Computed values

the second transition state in the aqueous oxidation of the In-P bond of In(OH)2(H2O)-PH2 (a cluster model of InP) by H2O2, 4 further explicit waters, etchant at 1 mol/L, multistep oxidation; at this point: 2 H transfers / ωB97M-V/SMD//B3LYP-D4 / bond order (Wiberg) of the In–P linkage to the departing fragment 0.54 / IAO atomic charge at the In centre 1.40 e / IAO charge on the leaving P 0.76 e
sixth transition state in the aqueous oxidation of the In-P bond of In(OH)2(H2O)-PH2 (a cluster model of InP) by H2O2, 2 further explicit waters, etchant at 1 mol/L, multistep oxidation; at this point: In-P breaks and H transfer / ωB97M-V/SMD//B3LYP-D4 / bond order (Wiberg) of the In–P linkage to the departing fragment 0.16 / IAO atomic charge at the In centre 1.59 e / IAO charge on the leaving P 0.58 e